Simulation summary

| formula | space group | system | method | remark | substitution energy [eV] |
|---|---|---|---|---|---|
| Ag6SiSO8 | #141 | tantalum replacing silver (Ta_Ag) (5-fold site), site fraction 1/12 | HSE06 hybrid DFT | - | -1.91 |
| Ge8SSe3Te4 | #6 | arsenic replacing tellurium (As_Te) (site 4 of 4), site fraction 1/8 | MACE-MPA-0 (machine-learned potential) | doubtful: it includes the strain energy of another functional's geometry | 0.63 |
| NbO | Pm-3m | Mg substituting for Nb, 1 in 12 | DFT (PBEsol) | - | 0.38 |
| D019 Ti3In | - | tin replacing indium (Sn_In), site fraction 1/6 | r2SCAN meta-GGA | - | -0.64 |
| Nb2W2S5Se3 | #1 | antimony replacing selenium (Sb_Se) (site 3 of 3), site fraction 1/6 | r2SCAN+SOC | doubtful: it includes the strain energy of another functional's geometry | 2.17 |
| CsCl-type TiRu | - | cadmium replacing titanium (Cd_Ti), site fraction 1/16 | r2SCAN meta-GGA | - | 2.20 |
| YSeF | P21/m | P substituting for Se (site 4 of 4), 1 in 16 | DFT (PBEsol) | doubtful | 2.91 |
| wurtzite-stannite Cu2ZnGeS4 | #31 | tin replacing germanium (Sn_Ge), site fraction 1/4 | PBEsol+D3 | doubtful: it includes the strain energy of another functional's geometry | 0.12 |
| ScSbSe2Te | P1 | Cl substituting for Te (next to 2 Sb and 1 Sc), 1 in 6 | rVV10 | - | -0.51 |
| Sn2S3 | - | antimony replacing sulfur (Sb_S) (2-fold site) in a sheet, site fraction 1/18 | MS0 | doubtful: it includes the strain energy of another functional's geometry | 1.52 |
| Ti2WC2 | #160 | niobium replacing titanium (Nb_Ti) (3-fold site), site fraction 1/14 | HSE06 hybrid DFT | - | 0.44 |
| H6AlO4I | #15 | silicon replacing aluminum (Si_Al), site fraction 1/4 | r2SCAN+rVV10+SOC | - | 4.95 |
| Y3AlO | #221 | tantalum replacing yttrium (Ta_Y), site fraction 1/24 | r2SCAN+D3(BJ)-ATM | doubtful | 2.41 |
| MgHg2Te3 | #8 | selenium replacing tellurium (Se_Te) (next to 2 Hg and 2 Mg), site fraction 1/18 | r2SCAN meta-GGA | - | -0.39 |
| In5GaAs5Sb | Cm | Te substituting for As (site 1 of 5), 1 in 15 | r2SCAN meta-GGA | doubtful | 0.42 |
| Ru4Ir | R-3m | Cu substituting for Ir, 1 in 7 | PET-OMat-S (machine-learned potential) | - | 0.72 |
| Ni4AgIn | #216 | gold replacing silver (Au_Ag), site fraction 1/4 | vdW-DF-cx | not the ground state; doubtful: it includes the strain energy of another functional's geometry | -0.18 |
| GaAl6P4As3 | #44 | silicon replacing phosphorus (Si_P) (site 2 of 2), site fraction 1/8 | HSE06 hybrid DFT | doubtful: it includes the strain energy of another functional's geometry | 2.95 |
| Pb2CdSeTe2 | P-3m1 | Bi substituting for Te, 1 in 8 | AM05 | doubtful: it includes the strain energy of another functional's geometry | 1.44 |
| HfO2 | #137 | iron replacing hafnium (Fe_Hf), site fraction 1/16 | r2SCAN meta-GGA | - | 8.02 |
| W2OF8 | #12 | tantalum replacing tungsten (Ta_W), site fraction 1/6 | rVV10 | - | -3.54 |
| Pb2Ti3O8 | #2 | antimony replacing lead (Sb_Pb), site fraction 1/4 | HSE06 hybrid DFT | - | 0.96 |
| Ba2CuTeO6 | #139 | niobium replacing tellurium (Nb_Te), site fraction 1/4 | DFT (PBEsol) | - | -5.06 |
| MoPt2-type WPt2 | - | magnesium replacing tungsten (Mg_W), site fraction 1/9 | r2SCAN meta-GGA | - | -0.66 |
| LaTaN2O | Pmc21 | Lu substituting for La (8-fold site), 1 in 8 | r2SCAN meta-GGA | - | 0.49 |
| tetrataenite (NiFe) | - | germanium replacing iron (Ge_Fe), site fraction 1/16 | MACE-MPA-0 (machine-learned potential) | - | -0.45 |
| Ga7Te10 | #155 | nickel replacing gallium (Ni_Ga) (site 1 of 3), site fraction 1/14 | PET-OMat-S+D3(BJ) (machine-learned potential) | - | 1.33 |
| Mg3Zn5S5Se3 | #6 | lithium replacing zinc (Li_Zn) (site 4 of 5), site fraction 1/10 | DFT (PBEsol) | - | 0.39 |
| Nb5Si4 | #193 | germanium replacing silicon (Ge_Si) (8-fold site), site fraction 1/16 | SG4 | - | 0.66 |
| Cs4Rb2SbBi | #187 | strontium replacing cesium (Sr_Cs) (next to 1 Bi, 4 Cs, 3 Rb and 3 Sb), site fraction 1/16 | HSE06 hybrid DFT | doubtful: it includes the strain energy of another functional's geometry | 0.22 |
| orthorhombic BeSiN2 | - | platinum replacing beryllium (Pt_Be), site fraction 1/8 | r2SCAN+D3(BJ)-ATM | - | 7.87 |
| CsLi2H3O3 | #11 | selenium replacing oxygen (Se_O) (site 2 of 3), site fraction 1/12 | r2SCAN meta-GGA | - | 2.67 |